Simulation summary

Al2AsIn2PSb2 (Cm, no. 8), -1.5% uniaxial strain along [100] by HSE06 => calculated lowest direct bandgap 0.454 eV, strain energy 1.988 meV/atom, uniaxial normal stress (compression negative) -1.516 GPa
hexagonal molybdenum disilicide, -2.4% biaxial strain in the (10-10) plane by HSE06 => calculated lowest direct bandgap 0.960 eV, strain energy 27.42 meV/atom, average in-plane normal stress (+ tensile, − compressive) -14.42 GPa
ScSi2NbO8 (I-4) by LDA => calculated lowest direct bandgap 2.805 eV
zinc sulfide (R3m, no. 160), +4.5% biaxial strain in the (0001) plane by HSE06 => calculated lowest direct bandgap 2.838 eV, strain energy 35.85 meV/atom, average in-plane normal stress (+ tensile, − compressive) 5.989 GPa; vs lab value: unstrained ZnS (zincblende, F-43m): band gap 3.8 eV (direct)
In2N4ScY (P4mm, no. 99), -2% uniaxial strain along [001] by TASK => calculated lowest direct bandgap 1.581 eV
Te2TlY (R3m, no. 160), on the lattice of TlBiTe2 by r2SCAN => calculated lowest direct bandgap 1.942 eV
hawleyite (cadmium sulfide), +1.6% uniaxial strain along [111] by HSE06 => calculated lowest direct bandgap 1.752 eV; vs lab value: unstrained CdS (sphalerite, F-43m): band gap 2.42 eV (298 K)
8H-silicon carbide, +3% uniaxial strain along [1-100] by r2SCAN0 => calculated lowest direct bandgap 4.709 eV; vs lab value: unstrained SiC (cubic, F-43m): smallest direct gap 6.0 eV (300 K)
C5H3ClN2O2 (P1, no. 1), at 2 GPa by r2SCAN+D3(BJ) => calculated lowest direct bandgap 2.854 eV
IORb3 (Pm-3m, no. 221) by LDA => calculated lowest direct bandgap 0.519 eV
HfO6SiSn2 (R3, no. 146) by optB86b-vdW => calculated lowest direct bandgap 3.214 eV
Al2GaN4Sc (Cmmm, no. 65), at 16 GPa by HSE06 => calculated lowest direct bandgap 3.594 eV
ordered SrS0.5Te0.5 (R-3m, no. 166) by LDA => calculated lowest direct bandgap 1.981 eV
As3Ga4InP2 (R3m, no. 160), at 4 GPa by HSE06 => calculated lowest direct bandgap 1.720 eV
FInMoO4 (C2/m, no. 12) by optB86b-vdW => calculated lowest direct bandgap 4.020 eV
Ca3NSb (Pm-3m) by PBEsol => calculated lowest direct bandgap 0.328 eV